crystal, method, remark, log10 of the desorption rate constant in s⁻¹ (200 °C), log10 of the desorption rate constant in s⁻¹ (300 °C), log10 of the desorption rate constant in s⁻¹ (400 °C)
BH2OC(CF3)(CHC(CF3)(O))* on Ir(111), detailed balance with unit sticking on r²SCAN+rVV10//rev-vdW-DF2, "the same calculation in rev-vdW-DF2 missed its lab check on binding energies; a bond is so stretched that an adsorbate may be little more than its pieces; some starts fell apart, so it may be short-lived", -11.1, -5.8, -2.2